Calculated properties

At the DFT (PBEsol) level, an atomically thin sheet of Ga3Se2S shows a mean nearest-neighbor separation of 2.405 Å, a height difference Δz between the highest and lowest atoms of 4.899 Å, a unit-cell parameter a of 3.702 Å, a lattice constant b of 19.19 Å and an avg. distance from Ga to its 4 NNs of 2.432 Å. At the DFT (PBE) level, the (001) surface plane of aluminium tantalate (AlTaO4) [C2/m, #12] (6.2 Å film) shows a mean nearest-neighbor separation of 1.878 Å, a film thickness (nucleus to nucleus) of 4.635 Å and a closest atom–atom distance of 1.810 Å. At the DFT (PBE) level, the (110) surface plane of gallium(III) antimonide (GaSb) (13.2 Å film) shows a mean nearest-neighbor separation of 2.678 Å, a film thickness (nucleus to nucleus) of 11.53 Å and a closest atom–atom distance of 2.661 Å. According to DFT (PBE), the (010) surface of BaAg2SnSe4 [I222] (11.6 Å film) has a mean nearest-neighbor separation of 2.652 Å, a film thickness (nucleus to nucleus) of 10.88 Å and a closest atom–atom distance of 2.535 Å. At the r2SCAN meta-GGA level, the cubic argentous oxide(111) surface (10.9 Å film) shows a mean nearest-neighbor separation of 2.059 Å, a film thickness (nucleus to nucleus) of 9.559 Å and a closest atom–atom distance of 2.028 Å. At the r2SCAN meta-GGA level, the (100) surface of Lu4S5O [C2] (19.6 Å film) shows a mean nearest-neighbor separation of 2.417 Å, a film thickness (nucleus to nucleus) of 18.01 Å and a closest atom–atom distance of 2.131 Å. According to DFT (PBEsol), the (001) surface of AuGa [Pnma] (6.3 Å film) has a mean nearest-neighbor separation of 2.587 Å, a film thickness (nucleus to nucleus) of 5.053 Å and a closest atom–atom distance of 2.580 Å. According to DFT-LDA, the delafossite PdCoO2(11-20) surface [R-3m, #166] (7.0 Å film) has a mean nearest-neighbor separation of 1.862 Å, a film thickness (nucleus to nucleus) of 5.523 Å and a closest atom–atom distance of 1.808 Å. According to DFT (PBEsol), the ordered Mg0.5Hg0.5Se0.5Te0.5(11-20) surface [P3m1, #156] (4.4 Å film) has a mean nearest-neighbor separation of 2.587 Å, a film thickness (nucleus to nucleus) of 2.943 Å and a closest atom–atom distance of 2.522 Å. At the DFT (PBEsol) level, the L21 VFe2Al(110) surface (6.0 Å film) (remark: doubtful) shows a mean nearest-neighbor separation of 2.376 Å, a film thickness (nucleus to nucleus) of 4.408 Å and a closest atom–atom distance of 2.350 Å. At the DFT-LDA level, the (100) surface plane of IrPtGe2 (iridium platinum germanide) [Pmn21, #31] (9.1 Å film) shows a mean nearest-neighbor separation of 2.429 Å, a film thickness (nucleus to nucleus) of 7.385 Å and a closest atom–atom distance of 2.383 Å. According to DFT (PBEsol), the B32 sodium thallide(001) surface (3.7 Å film) has a mean nearest-neighbor separation of 3.172 Å, a film thickness (nucleus to nucleus) of 2.551 Å and a closest atom–atom distance of 3.024 Å. At the DFT (PBEsol) level, the (010) surface plane of GaAl2Sb3 (gallium aluminum antimonide) [Imm2, #44] (13.0 Å film) shows a mean nearest-neighbor separation of 2.659 Å, a film thickness (nucleus to nucleus) of 11.43 Å and a closest atom–atom distance of 2.646 Å. At the DFT (PBEsol) level, the (010) surface plane of MnFeB2 (manganese iron boride) [Pmc21, #26] (12.1 Å film) shows a mean nearest-neighbor separation of 1.936 Å, a film thickness (nucleus to nucleus) of 10.91 Å and a closest atom–atom distance of 1.703 Å. At the DFT (PBEsol) level, the (100) surface of ScAlPAs [Pmn21] (6.1 Å film) shows a mean nearest-neighbor separation of 2.413 Å, a film thickness (nucleus to nucleus) of 4.669 Å and a closest atom–atom distance of 2.305 Å. According to DFT (PBE), the (010) surface plane of MnNiP (manganese nickel phosphide) [Pnma, #62] (5.2 Å film) has a mean nearest-neighbor separation of 2.267 Å, a film thickness (nucleus to nucleus) of 3.696 Å and a closest atom–atom distance of 2.175 Å. According to DFT (PBE), the (001) surface of orthorhombic NiGe [Pnma] (11.7 Å film) has a mean nearest-neighbor separation of 2.364 Å, a film thickness (nucleus to nucleus) of 10.49 Å and a closest atom–atom distance of 2.346 Å. According to DFT (PBE), the (010) surface plane of calcium difluoride (CaF2) [Pnma, #62] (7.3 Å film) has a mean nearest-neighbor separation of 2.264 Å, a film thickness (nucleus to nucleus) of 6.226 Å and a closest atom–atom distance of 2.255 Å. At the DFT-LDA level, the (110) surface plane of manganese monosulfide (MnS) [Fm-3m, #225] (10.1 Å film) shows a mean nearest-neighbor separation of 2.299 Å, a film thickness (nucleus to nucleus) of 8.430 Å and a closest atom–atom distance of 2.209 Å. According to DFT (PBEsol), the ordered ZnS0.2Se0.4Te0.4(11-20) surface [R3m, #160] (6.1 Å film) has a mean nearest-neighbor separation of 2.416 Å, a film thickness (nucleus to nucleus) of 4.767 Å and a closest atom–atom distance of 2.254 Å. According to DFT (PBE), the (11-20) surface of Si2CGe [R3m] (3.6 Å film) has a mean nearest-neighbor separation of 1.949 Å, a film thickness (nucleus to nucleus) of 2.744 Å and a closest atom–atom distance of 1.818 Å. At the PBE+D3(BJ) level, an atomically thin sheet of ScSbSeTe2 [R3m, #160] (2 layers) shows a mean nearest-neighbor separation of 2.880 Å, a height difference Δz between the highest and lowest atoms of 16.77 Å and an average interlayer distance d of 9.871 Å. At the DFT (PBEsol) level, the ullmannite-type NiSbSe(001) surface (12.1 Å film) shows a mean nearest-neighbor separation of 2.433 Å, a film thickness (nucleus to nucleus) of 10.62 Å and a closest atom–atom distance of 2.379 Å. At the DFT (PBE) level, the (0001) surface of RhRu2 [P-3m1] (13.2 Å film) shows a mean nearest-neighbor separation of 2.647 Å, a film thickness (nucleus to nucleus) of 10.93 Å and a closest atom–atom distance of 2.647 Å.